First-principles data

crystal, space group, method, density [g/cm³], mean distance to the nearest neighbour [Å], lattice constant a [Å], lattice constant b [Å], lattice constant c [Å], mean distance from the Ag site to its 12 nearest neighbours [Å]
AuAg2Sn, Ama2, PBEsol, 12.08, 2.897, 4.738, 10.34, 5.962, 2.952